- quartz (SiO$_{2}$) (P3$_{2}$21, no. 154), interstitial palladium atom ($\mathrm{Pd_{i}}$): HSE06 hybrid DFT (remark: a lower state may be missing; less sure for a partly filled d or f shell; a charge may not be stable; the host's gap may be too narrow; this method missed its lab check) acceptor ionization energy (-1/0) 6.83 eV, transition level ε(-1/0) measured down from the CBM 0.99 eV, transition level ε(-2/-1) measured from the VBM 6.99 eV, transition level ε(-2/-1) measured down from the CBM 0.83 eV
- Nb (Im$\bar{3}$m, no. 229), freestanding 1.16-nm-thick (100)-oriented thin film, 7 ML, T = 300 K, I ∥ [011]: PBEsol + non-self-consistent spin-orbit coupling on rescaled r2SCAN geometries (remark: not checked against measurements) conductance per unit width in the ballistic limit (Fermi energy shifted by -0.2 eV) 17.8 G₀/nm, conductance per unit width in the ballistic limit (Fermi energy shifted by -0.1 eV) 18.5 G₀/nm, conductance per unit width in the ballistic limit (Fermi energy shifted by +0.1 eV) 14.1 G₀/nm, conductance per unit width in the ballistic limit (Fermi energy shifted by +0.2 eV) 13.6 G₀/nm
- pristine TiN(100) against an amorphous SiO$_{2}$ surface carrying 4.1 OH groups per nm², initial uptake of RuO4 after the inhibitor butyl(dimethylamino)dimethylsilane (100 Pa; a full layer wherever it stays), precursor gas at 10 Pa: transition-state theory on optB88-vdW//r2SCAN+rVV10 (no better than guessing on published processes) (remark: r2SCAN+rVV10 missed its lab check on sticking probabilities; first steps on ideal surfaces, not a film's selectivity; one patch of a glass that a learned potential made; the limits are for a further step that takes 1 s or no time; the slab has a lower form; this approach missed its lab check on selectivity; uptake on SiO2 may be too high; uptake on TiN(100) may be too high) log₁₀ of uptake rate on TiN(100) over SiO$_{2}$ (lower limit, 350 °C) 5.9, upper limit of log10 of the uptake rate on TiN(100) over that on SiO$_{2}$ at 350 °C 8.7
- gaseous Ru(dmae), name: (2-dimethylaminoethoxo)ruthenium: ωB97M-V//ωB97X-D3(BJ) (remark: a ground state's spin is unsure) energy of the relaxed cation relative to the cation at the neutral geometry -0.09 eV
- PH$_{3}$ adsorbed on δ-Ni$_{2}$Si(100) (b < a < c setting) with Ni termination: rev-vdW-DF2 ΔZPVE on adsorption 0.09 eV, adsorbate net charge from Bader charge analysis 0.15 e, ΔΦ$_{ads}$ at an area of 1.05 nm² per adsorbate -0.60 eV, highest harmonic vibrational frequency of the adsorbate 2335 cm^-1
- amorphous InGaZnO$_{4}$ quenched at 270 K/ps, In atom (neighbours O at 2.10, 2.13, 2.14, 2.15 and 2.17 Å; nearest metal In at 3.19 Å), quenched sample no. 1, free of defects: r2SCAN ΔSCF (remark: not checked against measurements; a learned potential made the glass) In 3d chemical shift in binding energy, referenced to the average of all In sites in the defect-free film -0.02 eV
- reaction of Sn(OH)$_{3}$(OGa(OH)$_{2}$(H$_{2}$O)) with HF in water to yield Ga(OH)$_{3}$(H$_{2}$O) and SnF(OH)$_{3}$, 1 M undissociated species in pure water, implicit solvent only: ωB97M-V/C-PCM//B3LYP-D4 (remark: checked against only a few measurements) reaction free energy at 25 °C -17.7 kJ/mol
- isolated neutral Ru–Cd atom pair, putative electronic ground state: scalar-relativistic r2SCAN HOMO eigenvalue at an interatomic distance of 1.4 Å -4.20 eV, HOMO eigenvalue at an interatomic distance of 1.5 Å -4.35 eV, HOMO eigenvalue at an interatomic distance of 1.6 Å -4.40 eV, HOMO eigenvalue at an interatomic distance of 1.8 Å -3.92 eV, HOMO eigenvalue at an interatomic distance of 2 Å -3.50 eV, HOMO eigenvalue at an interatomic distance of 2.2 Å -4.10 eV
- H$_{2}$O + GeH$_{2}$(OH)(GeH$_{3}$) reaction yielding H$_{2}$ + GeH(OH)$_{2}$(GeH$_{3}$) in water, 1 M undissociated species in pure water, implicit solvent only: ωB97M-V/SMD//B3LYP-D4 (remark: checked against only a few measurements) reaction free energy at 25 °C -20.8 kJ/mol, E$_{el}$(products) − E$_{el}$(reactants) -8.4 kJ/mol
- GaAs, vacancy-hydrogen pair ($\mathrm{V_{Ga}}$–$\mathrm{H_{i}}$), charge 0, spin 1, about Cs symmetry, nucleus: As with 3 Ga at 2.44 to 2.47 Å, 3.68 Å from the atom with the most spin: PBEsol on HSE06 geometries (remark: the ground state is unsure; not a gapped ground state in this method) spin density integrated over the atom's Voronoi cell 0.123 electrons
- dissociation of SiCl$_{3}$OCH(CH$_{2}$N(CH$_{3}$)$_{2}$)(CH$_{3}$)* into SiCl$_{2}$OCH(CH$_{2}$N(CH$_{3}$)$_{2}$)(CH$_{3}$)* and Cl* on Ni/Si-terminated NiSi(111): harmonic transition-state theory on r2SCAN+rVV10//rev-vdW-DF2 (remark: the same calculation in rev-vdW-DF2 missed its lab check on barriers; it probably has a faster way to split) log10(k$_{1}$/s⁻¹), forward step, T = 200 °C 1.5, log10(k$_{1}$/s⁻¹), forward step, T = 300 °C 3.5, log10(k$_{1}$/s⁻¹), forward step, T = 400 °C 4.9, log10 of the site-normalized backward rate constant in s⁻¹ at unit coverages, 300 °C -7.6, log₁₀ of the surface reaction probability per collision from the gas phase at 300 °C -1.4
- bixbyite In$_{2}$O$_{3}$, substitutional molybdenum on the indium site (MoIn), most stable geometry for each charge state: DD-r2SCAN (remark: the supercell may bias an open shell's anisotropy; not checked against measurements) lowest principal value of the elastic dipole tensor for q = +1, E$_{F}$ = E$_{VBM}$ (positive = expansive) -5.1 eV, P$_{2}$ (principal elastic dipole components ordered P$_{1}$ ≤ P$_{2}$ ≤ P$_{3}$, positive = expansive), q = +1, E$_{F}$ = E$_{VBM}$ -4.4 eV, largest elastic dipole eigenvalue at charge +1, Fermi energy at the valence-band maximum (positive if the lattice expands) -3.5 eV